{"formula": "Fr2In2As2O", "sg": "C2/m", "xc": "r2SCAN+rVV10", "dNN(In–O) [Å]": 2.08, "dNN(In–As) [Å]": 2.68, "dNN(Fr–O) [Å]": 3.30}